Simulation summary

crystal & space group & case & theory & remark & result \\
\hline
SnVO2 & C2/m & - & r2SCAN+U & - & formation energy per atom -1.83 eV atom⁻¹ \\
CrTi2O5 & P-1 & - & r2SCAN+U & not an altermagnet & current spin polarization along the optimal direction 0.00 %; maximum altermagnetic splitting ΔE_max 0.00 eV; avg. altermagnetic splitting ΔE_avg 0.000 eV \\
Mn2AlC & P63/mmc & - & PBEsol+DMFT at 600 K with a fixed double counting, paramagnetic & - & energy gap from paramagnetic DMFT 0.0 eV; ratio of the DMFT effective mass to the band mass 3.90; DMFT Sommerfeld coefficient per mole of formula units 104.4 mJ/(mol K²); maximum root-mean-square z component of the instantaneous local moment in DMFT 2.39 μ_B; long-lived local magnetic moment (DMFT) 1.54 μ_B \\
shirokshinite (KNaMg2Si4O10F2) & - & - & r²SCAN & - & formation energy per atom -3.08 eV atom⁻¹ \\
CsCl-type IrGa & Pm-3m & compare: structure & PBEsol against the same structure relaxed again & - & PBEsol total energy minus that of the lower structure in the attempt's report 6 meV atom⁻¹ \\
NiAs-type titanium monoantimonide (20-23) & P63/mmc & - & r²SCAN & - & surface energy 1.07 J m-2 \\
Sn5S6 & P-1 & - & r²SCAN & - & volumetric mass density 4.35 g/cm3; energy relative to the most stable decomposition products 53 meV atom⁻¹; crystal binding energy relative to isolated atoms 3.53 eV atom⁻¹ \\
chalcopyrite lithium aluminum ditelluride & - & - & r²SCAN & - & average volume per atom 30.2 Å^3/atom \\
C7H4OClF (001) & P21/c & - & r2SCAN+rVV10 & - & surface energy 0.12 J m-2 \\
Rh2Al5 & P63/mmc & - & r²SCAN & - & incompressibility 142 GPa \\
FeCo5Ga2 & I4/mmm & - & PBEsol+DMFT at 600 K with a fixed double counting & - & spectral weight on magnetic ions normalised to the total at the poorer edge of the DMFT energy gap, assigned 0 if there is no gap or a broad band sets it 0.00 %; site-averaged persistent magnetic moment μ_Fe in DMFT 2.52 μ_B \\
Sc4Te3Se (010) & Cmmm & - & r²SCAN & - & surface energy 0.39 J m-2 \\
TiTaTe4 & P-3m1 & - & r2SCAN+rVV10 & - & shear modulus 23 GPa; elastic modulus (E) 55 GPa \\
CrGa4 (110) & Pnnm & - & r²SCAN & - & surface energy 0.82 J m-2 \\
Ta6AlSb & Pm-3 & (211) surface & r²SCAN & - & workfunction 3.91 eV \\
MoP3O9 (molybdenum tris(metaphosphate)) & Cc & - & r2SCAN+U & the magnetic order is undecided & maximum local magnetic moment 1.79 μ_B; spontaneous magnetization 0.00 T; energy of the lowest non-ferromagnetic order relative to the ferromagnetic state 0.0 meV per magnetic atom \\